Task: estimate the r2SCAN+D4 result for Al$_{2}$Se$_{2}$Te in No. 160 (on the lattice of Ga2Se2Te).
Answer: theoretical band gap E$_{g}$ 0.00 eV

Task: estimate the LDA result for NbP (niobium phosphide) in No. 109 (-4.5% biaxial strain in the (100) plane).
Answer: softest optical mode frequency at q = 0 (negative if unstable) 195.8 1/cm

Q: What does GGA-PBEsol give for HfZr$_{2}$NbO$_{8}$ (hafnium zirconium niobium oxide) in No. 115 (+3% biaxial strain in the (110) plane) (remark: doubtful)?
A: The DOS within ~0.4 eV of E$_{F}$ is 0.253 states/eV per atom.

Task: estimate the GGA-PBE result for Ba$_{2}$TiVS$_{6}$ (barium titanium vanadium sulfide) in No. 164 (-1% biaxial strain in the (0001) plane).
Answer: volume 22.2 Å³ per atom